Al₆OSi₈Sr₁₃ [C2/m], neutral silicon-site vacancy, site 4i at 0.13 0 0.96, Si-rich | r²SCAN | E_form: 1.53 eV
Cu₂CdGeTe₁.₅Se₂.₅ [I4̄2m], disordered solid solution | r2SCAN+rVV10 | average copper–tellurium nearest-neighbour (NN) separation: 2.55 Å | average copper–selenium nearest-neighbour (NN) separation: 2.41 Å | average cadmium–tellurium nearest-neighbour (NN) separation: 2.80 Å | average cadmium–selenium nearest-neighbour (NN) separation: 2.67 Å | average germanium–tellurium nearest-neighbour (NN) separation: 2.60 Å | average germanium–selenium nearest-neighbour (NN) separation: 2.42 Å